Compound	System	Functional	Remark	Lower bound on log₁₀(r_TiSi$_{2}$(001)/r_SiO$_{2}$) at 550 °C	log10(r_TiSi$_{2}$(001)/r_SiO$_{2}$) upper bound (550 °C)
bare C54-TiSi2(001) versus amorphous SiO2 with 4.1 OH per nm²	initial uptake of MoCl5 after the inhibitor acetylacetone (enol) (100 Pa; a full layer wherever it stays), precursor at 10 Pa	transition-state theory on r2SCAN+rVV10 (no better than guessing on published processes)	this method missed its lab check on sticking probabilities; first steps on ideal surfaces, not a film's selectivity; one patch of a glass that a learned potential made; the limits are for a further step that takes 1 s or no time; the slab has a lower form; this approach missed its lab check on selectivity; uptake on SiO2 may be too low; uptake on TiSi2(001) may be too high	-1.6	2.2